With RPBE, we obtain for ordered S-for-P substitution (1 per 8 P sites) in InP [F-43m, #216] (F-43m In8P7S cell, zero net charge, (111)[11-2] shear deformation with all other strains free to relax) (remark: not checked against measurements; another distortion may set in much earlier; earlier instabilities weren't tested) an ideal shear strength (first peak of the true stress) of 3.09 GPa, an engineering shear strain at the peak stress of 42 % and a change in the ideal shear strength from the pure host's of -30.0 %.
Calculations on ordered C-for-Si substitution (1 per 8 Si sites) in Si [Fd-3m, #227] (P-43m Si7C cell, zero net charge, (111)[11-2] shear deformation with all other strains free to relax) with HSE06 on r2SCAN geometries (remark: not checked against measurements; earlier instabilities weren't tested) yield an ideal shear strength (estimated at r2SCAN's peak strain) of 8.95 GPa.
With HSE06 on r2SCAN geometries, we obtain for ZnO [P63mc, #186] (WZ, (0001)[2-1-10] shear loading, other σij = 0) (remark: the same calculation in r2SCAN missed its lab check) an ideal shear strength (estimated at r2SCAN's peak strain) of 8.03 GPa.
Calculations on Rh [Fm-3m, #225] (fully relaxed (111)[1-10] shear deformation) with r2SCAN meta-GGA (remark: this method missed its lab check) yield an ideal shear strength (first peak of the true stress) of 14.1 GPa and a ratio of the ideal strength to the shear modulus of 0.097.
With r2SCAN meta-GGA, we obtain for an ordered alloy with Cd on 1 of 8 Ga sites in GaN [P63mc] (wurtzite structure, neutral Ga7CdN8 cell of symmetry P3m1, in shear on (10-10) along [-12-10], other stresses relaxed) (remark: not checked against measurements; run without spin, though a magnetic state lies lower at the highest stress; earlier instabilities weren't tested) an ideal shear strength (first peak of the true stress) of 15.6 GPa, an engineering shear strain at the peak stress of 24.5 % and a change in the ideal shear strength from the pure host's of -24.5 %.
With HSE06 on r2SCAN geometries, we obtain for Al2O3 [R-3c, #167] (corundum prototype, shear system (0001)[-1100], all other strains free to relax) (remark: the same calculation in r2SCAN missed its lab check; in r2SCAN an instability sets in before the peak) an ideal shear strength (estimated at r2SCAN's peak strain) of 22.6 GPa.
With HSE06 on r2SCAN geometries, we obtain for AlN [P63mc] (wurtzite structure, in shear on (0001) along [2-1-10], other stresses relaxed) (remark: the same calculation in r2SCAN missed its lab check) an ideal shear strength (estimated at r2SCAN's peak strain) of 20.0 GPa.
With r2SCAN meta-GGA, we obtain for C [Fd-3m, #227] (fully relaxed (111)[1-10] shear deformation) (remark: this method missed its lab check) an ideal shear strength (first peak of the true stress) of 108.8 GPa and a ratio of the ideal strength to the shear modulus of 0.207.